Computed values

* AlGaTe2 [P4/nmm], -1.5% biaxial strain in the (001) plane: HSE06 V/N 24.2 A^3/atom
* NiSnCl6 [R-3]: SevenNet-0 (machine-learned potential) G_VRH 18.68 GPa, isotropic Young's modulus in the Voigt–Reuss–Hill (VRH) scheme 42.93 GPa, elastic tensor component C11 35.24 GPa, elastic tensor component C12 0.76 GPa, elastic tensor component C13 15.94 GPa, elastic tensor component C33 69.64 GPa
* ScFeGe [No. 139], no spin: r2SCAN near-Fermi-level density of states (DOS, window half-width ≈ 0.4 eV) 0.476 states/eV per atom, energy relative to the ferromagnetically initialized state 322.7 meV per Fe atom
* AgFe₂SbTe₄ [No. 39], +1.2% biaxial strain in the (001) plane: HSE06 (remark: doubtful) computed lowest direct band-gap energy E_dir 0.428 eV
* NbRe₂S₄Se₂ [No. 156]: BEEF-vdW formation energy -0.45 eV per atom
* In₃Ag₂Co₂Sb₃ [No. 156]: LDA (VWN) near-Fermi-level density of states (DOS, window half-width ≈ 0.2 eV) 0.563 states/eV per atom
* PoCl2 [P4/mmm], started as Pmmm: r2SCAN near-Fermi-level density of states (DOS, window half-width ≈ 0.2 eV) 0.494 states/eV per atom, average electron speed at the Fermi level 8.048 10⁵ m/s, elastic tensor component C11 91.55 GPa, elastic tensor component C13 28.12 GPa, elastic tensor component C33 100.7 GPa, total-energy difference E − E_P4/mmm -0.47 meV per atom
* ZnInBiTe [No. 160]: optPBE-vdW V/N 35.5 A^3/atom
* IrPt₅ [No. 12], at 16 GPa: MACE-MPA-0 (machine-learned potential) V/N 14.6 A^3/atom
* Co3In2 [P4/mmm]: PBEsol+DMFT largest lasting magnetic moment of any d shell in the paramagnetic regime 1.688 Bohr magnetons, largest instantaneous d-shell moment m_inst 1.913 Bohr magnetons
* Ta₂FeIr₃ [No. 65]: PBEsol near-Fermi-level density of states (DOS, window half-width ≈ 0.2 eV) 0.480 states/eV per atom, G_VRH 153.3 GPa, isotropic Young's modulus in the Voigt–Reuss–Hill (VRH) scheme 395.9 GPa, ν (Hill average) 0.292, longitudinal wave speed c_L in a polycrystal 5.224 km/s, speed of sound (shear waves, polycrystal) 2.834 km/s
* Cs₃RbOI₂ [No. 71], +2% biaxial strain in the (001) plane: PBEsol V/N 44.7 A^3/atom
* MgMnF₆ [No. 149]: WC formation energy -2.74 eV per atom
* UPd2Ga3 [P6/mmm]: PBEsol+D3(BJ) (remark: not the ground state; doubtful: it includes the strain energy of another functional's geometry) formation energy -0.40 eV per atom
* KIn₂TiCl₆ [No. 146], -3% uniaxial strain along [1-100]: PBEsol+DMFT largest lasting magnetic moment of any d shell in the paramagnetic regime 0.989 Bohr magnetons, largest instantaneous d-shell moment m_inst 1.387 Bohr magnetons
* C₅H₅Br₂N [No. 29], at 3 GPa: rVV10 computed electronic band gap 2.11 eV
* HfTa₂VC₃ [No. 160]: PBEsol V/N 11.9 A^3/atom
* Au₆In₅Bi [No. 155], +1.5% uniaxial strain along [1-100]: r2SCAN near-Fermi-level density of states (DOS, window half-width ≈ 0.4 eV) 0.349 states/eV per atom, strain energy per atom 0.463 meV per atom, σ_uniaxial (tensile > 0) 0.528 GPa
* LiTbNiSn [No. 216]: SCAN0 largest on-site spin moment 5.995 Bohr magnetons
* MoCr₅AlGa [No. 25], -1.2% biaxial strain in the (001) plane: r2SCAN length of lattice vector a 4.559 Å, unit-cell edge length b 4.563 Å, c 4.693 Å, mass density 7.699 g cm⁻³, mean NN distance 2.345 Å, minimum first-shell distance around Al 2.531 Å
* Sc3RhNi2Ge3 [Amm2], +6.75% shear strain between [001] and [010]: MS-PBEl near-Fermi-level density of states (DOS, window half-width ≈ 0.2 eV) 0.477 states/eV per atom
* CoAl₆Ge₂ [No. 174]: MACE-MPA-0 (machine-learned potential) V/N 16.5 A^3/atom
* Cd₇O₃Te₄ [No. 160]: mBEEF near-Fermi-level density of states (DOS, window half-width ≈ 0.4 eV) 0.134 states/eV per atom
* HfFeBC [No. 129]: HSE06 (remark: not the ground state) near-Fermi-level density of states (DOS, window half-width ≈ 0.2 eV) 0.233 states/eV per atom, near-E_F spin polarization 2.13 %, largest on-site spin moment 2.103 Bohr magnetons